First-principles data

r²SCAN run on SrMgSi₂(100) slab in Pnma, No. 62, Sr (out of SrMg) termination above Si and, on the other side, Mg (out of SrMg) termination above Si finished: mean surface excess energy per unit area = 0.91 J/m², directionally averaged mean tensile surface stress f = 1.1 N/m
r²SCAN run on CaV₄O₈(010) slab in Cm, No. 8, CaV₄O₈ termination above CaV₄O₈ finished: Δz of surface Ca (positive away from the slab center) = 0.30 angstrom